Computed values

Compound & Space group & System & Method & Remark & Electron effective mass [m_e] \\
\hline
Li$_2$HgGeS$_2$Se$_2$ & Fmm2 & +2% biaxial strain in the (001) plane & HSE06 & - & 0.19 \\
Sr2TeI2 & P-3m1 & - & r2SCAN+rVV10 & - & 0.49 \\
K2SrPbSn2O7 & P3 & - & vdW-DF3-opt1 & - & 0.82 \\
LaMnSbO$_6$ & P312 & - & HISS & doubtful & 1.91 \\